Calculated properties

With r²SCAN+rVV10, we obtain for a vacuum-separated Hf₀.₅Zr₀.₅O₂ (111) slab containing 5 cation planes and constructed from the non-centrosymmetric orthorhombic structure (space group Pca2_1) (polar axis c, Hf and Zr in alternate planes, with 1 × (NH2⁻ added on the positive face and H⁺ added on the negative face) per 45 Å² cell) (remark: not checked against measurements) a projection of the mid-slab polar displacement onto its bulk direction, normalized by the bulk magnitude of 104 %, an absolute in-plane polar displacement of the cations with respect to the anions at mid-film of 0.241 Å and an out-of-plane cation displacement relative to the anions at the slab centre (towards the positive face) of 0.177 Å.
Calculations on a vacuum-separated ZrO₂ (001) slab containing 12 cation planes and constructed from the non-centrosymmetric orthorhombic structure (space group Pca2_1) (polar axis c, with 1 × (OH⁻ added on the positive face and H⁺ added on the negative face) per 27 Å² cell) with r²SCAN+rVV10 (remark: not checked against measurements) yield a projection of the mid-slab polar displacement onto its bulk direction, normalized by the bulk magnitude of 109 %, an absolute in-plane polar displacement of the cations with respect to the anions at mid-film of 0.002 Å and an out-of-plane cation displacement relative to the anions at the slab centre (towards the positive face) of 0.314 Å.
Calculations on a vacuum-separated HfO₂ (001) slab containing 8 cation planes and constructed from the non-centrosymmetric orthorhombic structure (space group Pca2_1) (polar axis c, with 1 × (OH⁻ added on the positive face and H⁺ added on the negative face) per 26 Å² cell) with r²SCAN+rVV10 (remark: not checked against measurements) yield a projection of the mid-slab polar displacement onto its bulk direction, normalized by the bulk magnitude of 109 %, an absolute in-plane polar displacement of the cations with respect to the anions at mid-film of 0.004 Å and an out-of-plane cation displacement relative to the anions at the slab centre (towards the positive face) of 0.313 Å.
With r²SCAN+rVV10, we obtain for a wurtzite AlN (10-10) slab model (space group P63mc, 6 cation layers, no substrate) (at -2% biaxial strain, bare) (remark: not checked against measurements) a projection of the mid-slab polar displacement onto its bulk direction, normalized by the bulk magnitude of 100 %, an absolute in-plane polar displacement of the cations with respect to the anions at mid-film of 0.561 Å and an absolute out-of-plane polar displacement of the cations with respect to the anions at mid-film of 0.000 Å.